Computed values

Q: What does r²SCAN give for GeSi8C (#8)?
A: The formation energy is 0.12 eV/atom.

Task: estimate the LDA result for B substituting for C (site 8 of 8) in HfNbV2C4 (R3m) (12.5% B).
Answer: density of states within about 0.4 eV of the Fermi level 0.426 states/eV per atom